gaseous GaF(NH2)⁺, singlet, cation of: amidofluorogallium / ωB97X-D3(BJ) / Hirshfeld atomic charge of Ga 1.09 e / Hirshfeld atomic charge of F -0.17 e / net Hirshfeld charge on the amido (NH2) group 0.08 e
gaseous GaMe2Cl⁻, doublet, anion of: chlorodimethylgallium / ωB97X-D3(BJ) / Hirshfeld atomic charge of Ga 0.07 e / q_Hirshfeld per Me ligand -0.32 e / Hirshfeld atomic charge of Cl -0.44 e / Hirshfeld spin density on Ga 0.72 / unpaired spin population on each methyl ligand from Hirshfeld analysis 0.11 / Hirshfeld spin density on Cl 0.06